Simulation summary

ordered SnS0.25Se0.25Te0.5 [#166] | PET-OMat-S (machine-learned potential) (remark: without LO-TO splitting) | highest-frequency Γ mode without LO–TO splitting: 184 cm^-1
NaScPb2O6 [R3], +0.5% biaxial strain in the (10-10) plane | r²SCAN (remark: without LO-TO splitting) | highest-frequency Γ mode without LO–TO splitting: 584 cm^-1
NiWHf2 [#123], on the lattice of Ti2WNi | HSEsol (remark: without LO-TO splitting) | highest-frequency Γ mode without LO–TO splitting: 228 cm^-1
AlZn3 [#12], +2% biaxial strain in the (010) plane, other dimensions held | HSE (remark: without LO-TO splitting) | highest-frequency Γ mode without LO–TO splitting: 245 cm^-1